Computed values

Cl-covered Ir(111) at a coverage of 11.8 Cl atoms/nm², starting from the clean surface (cell area 0.76 nm²) was studied in r2SCAN+rVV10 (remark: a rebuilt layer, which a real surface needn't reach; from a provisional projection), where its mean Cl-Ir ICOHP (added Cl bonded to 1 Ir) equals -3.47 eV and its mean Cl-Ir bond order ICOBI (added Cl bonded to 1 Ir) equals 0.54.